Al4GaScN6 (space group Cm, No. 8) | PBEsol | mean distance from the Ga site to its 4 nearest neighbours 1.971 Å
ScGa3N4 (space group Pm) | r2SCAN | mean distance from the Ga site to its 4 nearest neighbours 1.968 Å
Ga3As2Sb (space group Cm) | r2SCAN | mean distance from the Ga site to its 4 nearest neighbours 2.526 Å
Ga4SeS3 (space group Pm, No. 6) | PBEsol | mean distance from the Ga site to its 4 nearest neighbours 2.381 Å
Ga6AsSb5 (space group Pm, No. 6) | PBEsol | mean distance from the Ga site to its 4 nearest neighbours 2.617 Å
Al3GaPAs3 (space group Pm, No. 6) | PBEsol | mean distance from the Ga site to its 4 nearest neighbours 2.444 Å
Ga5Sb4Bi (space group Cm, No. 8) | PBEsol | mean distance from the Ga site to its 4 nearest neighbours 2.667 Å